Calculated properties

tetragonal magnesium boron nitride (P4/mmm) was studied in vdW-DF-cx, where its formation energy equals -0.97 eV/atom.
Within HSE, tetragonal W₂TaN₃ (P4/mmm) is found to have a calculated band gap of 0.00 eV.
Within LDA, rhombohedral cadmium hafnate (R3c) is found to have a volume of 12.3 Å3/atom.
tetragonal Co₅NiTi (P4/mmm) was studied in BEEF-vdW, where its volume equals 12.6 Å3/atom.
Hf2PtPd (P4/mmm) was studied in GGA-PBEsol, where its lowest zone-center optical phonon frequency (negative if imaginary) equals -49.88 cm^-1.
Within PET-OMat-S (machine-learned potential), A15 V3Pt (Pm-3n) is found to have a lowest zone-center optical phonon frequency (negative if imaginary) of 103.2 cm^-1.
CuHg2GaTe3S (Cm) was studied in GGA-PBEsol, where its lowest zone-center optical phonon frequency (negative if imaginary) equals 34.13 cm^-1.
Within SG4, tetragonal Ru₂MoV₃ (P4/mmm) is found to have a volume of 13.5 Å3/atom.